First-principles data

Task: estimate the revPBE result for monoclinic CdMg2O6Zn3 (Cm).
Answer: theoretical electronic band gap 1.3 eV

Q: What does rVV10 give for WSe2 (P63/mmc) (on the lattice of WS2)?
A: The theoretical electronic band gap is 0.7 eV.
In experiments on unstrained WSe2 (P63/mmc), the band gap is 1.16 eV (single crystal, indirect, photocurrent spectroscopy).